DFT results

HSE06 gives CdYAl [P6_3/mmc] an E_f of -0.45 eV atom⁻¹.
HSE06 gives CaRuGa2 [P4/mmm] an atomic volume of 17.9 Å3/atom.
PET-OMAD-S (machine-learned potential) predicts that PbSiP2 [I-42d] (on the lattice of CdSiP2) (remark: without LO-TO splitting) has a highest optical phonon frequency at Γ of 562 cm⁻¹.
HSE06 predicts that V4CrNi [P4/mmm] has an E_f of 0.13 eV atom⁻¹.
HSE06 predicts that CsKRb2Mg4Bi4 [I4mm] has a calculated E_g of 0.90 eV.
LAK gives SnZrSi2O7 [C2] (on the lattice of SnZrGe2O7) a calculated E_g of 3.52 eV.
r2SCAN gives NaIrF6 [R-3m] a calculated E_g of 0.28 eV.
r2SCAN predicts that AlB2P2As [Imm2] has an effective mass of electrons of 0.32 m_e.